Simulation summary

At the HSE06 level, Sr_Hf-Vac_O in monoclinic hafnium oxide (P2_1/c) (charge -1, spin 1/2, on the O site with 3 Hf at a mean 2.08 Å, about C1 symmetry, nucleus: Hf with 6 O at 1.98 to 2.24 Å, 3.56 Å from the atom with the most spin) shows a net spin on the atom (in its Voronoi cell) of 0.221 electrons, a net s spin on the atom (in its PAW sphere) of 0.004 electrons, a net p spin on the atom (in its PAW sphere) of 0.007 electrons and a net d spin on the atom (in its PAW sphere) of 0.099 electrons.
At the HSE06 level, Sc_Hf-Si_Hf in HZO (Pc) (polar orthorhombic phase, Hf and Zr in alternate (001) planes, charge 0, spin 1/2, about C1 symmetry, nucleus: Sc with 7 O at 2.04 to 2.80 Å, part of the defect, 2.8 Å from the atom with the most spin) (remark: a lower, rearranged state exists) shows a net spin on the atom (in its Voronoi cell) of -0.001 electrons and a net d spin on the atom (in its PAW sphere) of -0.001 electrons.
At the r2SCAN on HSE06 geometries level, P on C's site next to P on Si's site in 4H-SiC (P63mc) (4H polytype, charge +1, spin 1/2, on the hexagonal site of C and the quasi-cubic site of Si, about Cs symmetry, nucleus: Si with 4 C at 1.88 to 1.89 Å, 2.77 Å from the atom with the most spin, mean of 2 alike) (remark: this charge is never the stable one) shows a net spin on the atom (in its Voronoi cell) of 0.043 electrons.
At the r2SCAN on HSE06 geometries level, Mg_C-C_i in cubic diamond (carbon) (charge -1, spin 1/2, about Cs symmetry, nucleus: C with 3 C at 1.34 to 1.41 Å, part of the defect and with the most spin) shows a net spin on the atom (in its Voronoi cell) of 0.668 electrons.
At the DD-PBE0 on HSE06 geometries level, Ge on Si's site next to Ge on Si's site in β-Si3N4 (P63/m) (charge -1, spin 1/2, about C1 symmetry, nucleus: Si with 4 N at 1.70 to 1.75 Å, 3.15 Å from the atom with the most spin) (remark: this charge is never the stable one) shows a net spin on the atom (in its Voronoi cell) of 0.007 electrons.
At the DD-PBE0 on HSE06 geometries level, an Os_In center in bixbyite indium oxide (charge +3, spin 1, on the In site with 6 O at a mean 2.19 Å, about C2 symmetry, nucleus: In with 6 O at 2.08 to 2.43 Å, 3.43 Å from the atom with the most spin, mean of 2 alike) shows a net spin on the atom (in its Voronoi cell) of 0.004 electrons.
At the PBEsol on HSE06 geometries level, F_O-Y_Hf in hafnon (hafnium silicate) (charge +1, spin 1/2, about Cs symmetry, nucleus: Hf with 8 O at 2.04 to 2.27 Å, 2.27 Å from the atom with the most spin) shows a net spin on the atom (in its Voronoi cell) of -0.005 electrons.
At the r2SCAN on HSE06 geometries level, B on Si's site next to interstitial F in zinc-blende SiGe (F-43m) (an ordered alloy, charge -1, spin 1/2, about C3v symmetry, nucleus: Ge with 1 F at 2.20 Å and 3 Si at 2.36 Å, with the most spin) (remark: this charge is never the stable one; probably depends on the cell's size) shows a net spin on the atom (in its Voronoi cell) of 0.278 electrons.
At the HSE06 level, Fe on Ga's site next to In on Ga's site in β-Ga2O3 (C2/m) (charge +1, spin 2, on the Ga site with 6 O at a mean 2.00 Å and the Ga site with 6 O at a mean 2.00 Å, about C1 symmetry, nucleus: Fe with 6 O at 1.82 to 2.10 Å, part of the defect and with the most spin) (remark: the ground state is unsure) shows a net spin on the atom (in its Voronoi cell) of 3.647 electrons, a net s spin on the atom (in its PAW sphere) of 0.017 electrons, a net p spin on the atom (in its PAW sphere) of 0.026 electrons and a net d spin on the atom (in its PAW sphere) of 3.581 electrons.
According to HSE06, Ca_Al-Y_Al in w-aluminum nitride (charge +1, spin 1, about Cs symmetry, nucleus: Ca with 5 N at 2.19 to 2.69 Å, part of the defect, 2.21 Å from the atom with the most spin) has a net spin on the atom (in its Voronoi cell) of 0.099 electrons, a net s spin on the atom (in its PAW sphere) of 0.016 electrons, a net p spin on the atom (in its PAW sphere) of 0.023 electrons and a net d spin on the atom (in its PAW sphere) of 0.070 electrons.
According to r2SCAN on HSE06 geometries, N_O-Y_Ti in anatase titanium dioxide (I4_1/amd) (charge +1, spin 1/2, about Cs symmetry, nucleus: Y with 5 O at 2.12 to 2.26 Å and 1 N at 2.42 Å, part of the defect, 2.42 Å from the atom with the most spin) has a net spin on the atom (in its Voronoi cell) of 0.004 electrons.
According to PBEsol on HSE06 geometries, a Co_La center in hexagonal lanthanum oxide (P-3m1) (charge -1, spin 3/2, about C3v symmetry, nucleus: Co with 4 O at 2.00 to 2.08 Å, part of the defect and with the most spin) has a net spin on the atom (in its Voronoi cell) of 2.514 electrons.
According to DD-PBE0 on HSE06 geometries, a Sb_Ga center in cubic gallium phosphide (charge -1, spin 1/2, about C3v symmetry, nucleus: Ga with 4 P at 2.36 Å, 8.34 Å from the atom with the most spin, mean of 3 alike) has a net spin on the atom (in its Voronoi cell) of 0.006 electrons.
According to r2SCAN on HSE06 geometries, Si on Ga's site next to a vacancy of As in zinc-blende GaAs (F-43m) (charge +1, spin 1/2, about Cs symmetry, nucleus: Ga with 4 As at 2.44 to 2.49 Å, 4.04 Å from the atom with the most spin) (remark: this charge is never the stable one) has a net spin on the atom (in its Voronoi cell) of 0.025 electrons.
According to PBEsol on HSE06 geometries, Bi_Si-Se_Si in silicon-I (charge 0, spin 1/2, about C3v symmetry, nucleus: Si with 4 Si at 2.36 Å, 4.45 Å from the atom with the most spin, mean of 3 alike) (remark: probably depends on the cell's size) has a net spin on the atom (in its Voronoi cell) of 0.002 electrons.
According to HSE06, Zn_Sn-Vac_O in cassiterite (tin dioxide) (charge +1, spin 1/2, about Cs symmetry, nucleus: Sn with 6 O at 2.02 to 2.15 Å, 2.15 Å from the atom with the most spin) has a net spin on the atom (in its Voronoi cell) of -0.006 electrons, a net s spin on the atom (in its PAW sphere) of -0.004 electrons, a net p spin on the atom (in its PAW sphere) of -0.007 electrons, a net d spin on the atom (in its PAW sphere) of -0.002 electrons and a net f spin on the atom (in its PAW sphere) of 0.001 electrons.
According to HSE06, Nb_Zr-Si_Zr in monoclinic zirconia (charge -1, spin 1, about C1 symmetry, nucleus: Zr with 7 O at 2.07 to 2.26 Å, 3.45 Å from the atom with the most spin) has a net spin on the atom (in its Voronoi cell) of 0.006 electrons, a net s spin on the atom (in its PAW sphere) of 0.002 electrons and a net d spin on the atom (in its PAW sphere) of 0.005 electrons.
According to PBEsol on HSE06 geometries, Vac_In-H_i in zincblende indium phosphide (charge -1, spin 1/2, about Cs symmetry, nucleus: In with 4 P at 2.53 to 2.59 Å, 6.41 Å from the atom with the most spin, mean of 2 alike) has a net spin on the atom (in its Voronoi cell) of 0.009 electrons.